formula; symmetry; functional; remark; alloy formation enthalpy from the Cm parent compounds CdPb₂Sn₃Te₅Se and CdPb₂Sn₃Te₅S [meV/atom]
Cd₂Pb₄Sn₆Te₁₀SeS; P1, triclinic; SG4; doubtful: it includes the strain energy of another functional's geometry; 0.130